DFT results

Q: What does r²SCAN+rVV10 give for cubic TaN (100)/Cu (111)?
A: The work of separation is 2.27 J m-2, the shortest interatomic distance across the interface is 2.56 Å and the work function of the film minus that of the substrate is -1.81 eV.

Q: What does r2SCAN meta-GGA give for Hf2Ga3 on a 6H-SiC (0001) substrate?
A: The areal energy density of the interface is 1.59 J m-2.

Q: What does r²SCAN with HSE06 band edges give for Hf3Si2 on H-terminated diamond(110) (remark: this method failed its lab check)?
A: The electron barrier height is 4.83 eV and the hole barrier height is 0.47 eV.

Task: estimate the r²SCAN+rVV10 with HSE06 band edges result for P-3m1 Co2AlSi2(11-20) on I4/mcm RbN3(001) (remark: this method failed a lab check: a barrier's change between two metals on one substrate).
Answer: electron barrier height 2.90 eV and hole barrier height 2.66 eV

Task: estimate the r²SCAN+rVV10 with HSE06 band edges result for the YZn (110)/Mg3NF3 (100) interface (remark: this method failed a lab check: a barrier's change between two metals on one substrate).
Answer: electron barrier height 2.00 eV and hole barrier height 3.48 eV

Q: What does r²SCAN+rVV10 give for tetragonal BaTiO3 (110) (distorted by relaxation)/IrO2 (100) (remark: an idealized interface; this method failed its lab check)?
A: The clamped-ion interfacial 1/C is 2.1 m²/F and the EOT increase with ions held fixed is 0.7 Å.

Task: estimate the r²SCAN with HSE06 band edges result for Sc3Ti on amorphous HfSiO4 (remark: a learned potential made the glass; doubtful).
Answer: hole barrier height 4.903 eV

Task: estimate the r²SCAN+rVV10 with HSE06 band edges result for I41/amd Mg2NF(001) on Pm-3m ScF3(100).
Answer: VBO (film − the substrate) 6.24 eV and CBO (film − the substrate) 1.12 eV